r²SCAN gives Ru9Al in P-6m2 (-1% biaxial strain in the (11-20) plane) a lattice strain perpendicular to the (11-20) planes of 0.713 %.
r²SCAN predicts that WC-type molybdenum phosphide (-2% equibiaxial strain in (11-20)) has a lattice strain perpendicular to the (11-20) planes of 1.679 %.
HSE06+D3 predicts that sulfur (S) in P3_221 (+3% equibiaxial strain in (11-20)) has a lattice strain perpendicular to the (11-20) planes of -1.478 %.
HSE predicts that SrO in P63/mmc (+2% biaxial strain in the (11-20) plane) has a lattice strain perpendicular to the (11-20) planes of -1.112 %.
r²SCAN gives ZrTiVN3 in P3m1 (-4.5% biaxial strain in the (11-20) plane) a lattice strain perpendicular to the (11-20) planes of 4.348 %.
HSE predicts that alpha-boron (+2.4% equibiaxial strain in (11-20)) has a lattice strain perpendicular to the (11-20) planes of -0.616 %.
r²SCAN gives SrIr2In9 in P6/mmm (-1.2% equibiaxial strain in (11-20)) a lattice strain perpendicular to the (11-20) planes of 1.017 %.
HSE predicts that Ga4AlBAs6 in P3m1 (+2% equibiaxial strain in (11-20)) has a lattice strain perpendicular to the (11-20) planes of -1.002 %.
HSE predicts that Pb3CdS2Se2 in R3m (-0.75% equibiaxial strain in (11-20)) has a lattice strain perpendicular to the (11-20) planes of 0.828 %.